First-principles data

r²SCAN+rVV10 gives CuAlO2 (10-10) (P63/mmc) with a BaO (100) (Fm-3m) overlayer an interfacial work of separation of 0.54 J m-2, a shortest interatomic distance across the interface of 1.76 Å and an interface dipole potential of -1.20 eV. r²SCAN+rVV10 predicts that CdAs2O6 (10-12) (P-31m) with a ScAlN2 (010) (Pmc21) [wurtzite (10-10)] overlayer has an interfacial work of separation of 2.20 J m-2, a shortest interatomic distance across the interface of 1.79 Å and an interface dipole potential of -2.30 eV.